ordered Hf0.5Zr0.5O2 [Pc, #7], Y_Hf–H_i center, polar orthorhombic phase, Hf and Zr in alternate (001) planes, charge -2, C1 symmetry; r2SCAN meta-GGA; d(H–Zr) at the defect 1.992 Å; net μ_spin 0 μB